Calculated properties

r2SCAN molecular dynamics predicts that the recoil ejection of Hf from the surface of Cl-modified hydroxylated m-HfO2(-111) (2.3 terminal + 2.3 bridging OH/nm², 0.8 OH/nm² replaced by Cl) (kick along the outward normal to the Hf atom, which has 6 Hf-O and 1 Hf-Cl bonds to the surface and lies 1.91 Å below the highest atom, 1.31 nm² cell at 0 K, one trajectory after a recoil of 23.75 eV, the departing fragment being the kicked atoms with any ligands that hung on them, less any that have broken away) has a sum of the atomic-sphere magnetic moments of the departing fragment at 10.3 fs of 0.00 μ_B, a sum of the atomic-sphere magnetic moments of the departing fragment at 20.8 fs of 0.00 μ_B, a sum of the atomic-sphere magnetic moments of the departing fragment at 32.8 fs of 0.00 μ_B, a sum of the atomic-sphere magnetic moments of the departing fragment at 46.3 fs of 0.00 μ_B, a sum of the atomic-sphere magnetic moments of the departing fragment at 64.3 fs of 0.00 μ_B and a sum of the atomic-sphere magnetic moments of the departing fragment at 86.8 fs of 0.00 μ_B.